Computed values

crystal & space group & case & theory & work function Φ [eV] \\
\hline
(0001)-oriented TaRh3 surface & P6_3/mmc & 11.0 Å thick film & r²SCAN+SOC & 4.9 \\
(001)-oriented YPo surface & Fm-3m & 12.5 Å thick film & r²SCAN & 3.3 \\